DFT results

| formula | symmetry | theory | bulk modulus [GPa] |
|---|---|---|---|
| ZrRuRhGa intermetallic | F-43m | HSE06 hybrid DFT | 212 |
| SrCa3Ga2 | P4mm | PET-MAD-S 1.6 (machine-learned potential) | 24 |
| AgInSn intermetallic | P2/m | DFT (PBEsol) | 63 |
| Ti2V3Ni intermetallic | R-3m | PET-OMat-S (machine-learned potential) | 149 |
| CaZrP2O8 | C2/m | MACE-MPA-0 (machine-learned potential) | 62 |
| Cu2B2STe3 | C2 | PET-MAD-S 1.6 (machine-learned potential) | 81 |
| Ag4Al intermetallic | I4/m | PET-OMAD-S (machine-learned potential) | 111 |
| ZrTiAs2 | P-6m2 | DFT (PBEsol) | 130 |
| NaLiNb2S4 (sodium lithium niobium sulfide) | P-3m1 | PET-OMAD-S (machine-learned potential) | 79 |
| Ca4GeSe5 | I4 | PET-OMAD-S (machine-learned potential) | 48 |
| Co2AlSi2 (cobalt aluminum silicide) | P-3m1 | DFT (PBEsol) | 193 |
| TiPd7 intermetallic | I4/mmm | PET-OMAD-S (machine-learned potential) | 193 |
| B6NP5 | Pmm2 | GFN1-xTB (tight binding) | 183 |
| Co3Pt3Ni2 intermetallic | Fmmm | DFT (PBEsol) | 246 |
| Ga2AlBN4 | R3m | DFT (PBEsol) | 215 |
| CaRh2GeP | I4mm | DFT (PBEsol) | 129 |
| Pd2Ag2Zn intermetallic | I4/mmm | PET-OMat-S (machine-learned potential) | 115 |
| GeSi2C2Sn | I-4m2 | HSE06 hybrid DFT | 135 |
| BaPb4SnS6 (barium lead tin sulfide) | C2/m | DFT (PBEsol) | 56 |
| NaLaRuH6 (sodium lanthanum ruthenium hydride) | F-43m | PET-OMAD-S (machine-learned potential) | 55 |
| Si3Sb4 | P63/m | PET-OMat-S (machine-learned potential) | 34 |
| Sr3BiBr3 (strontium bismuth bromide) | Pm-3m | PET-MAD-S 1.6 (machine-learned potential) | 28 |
| Sr2BN2I | R-3m | BEEF-vdW | 40 |
| GdGeO | C2/m | DFT (PBEsol) | 101 |